DFT results

At the DFT-HSE06 level, Sr2MnSnO6 (No. 87) (under biaxial strain of +2.4% in the (001) plane, other dimensions fixed) shows a calculated band gap Eg of 1.56 eV.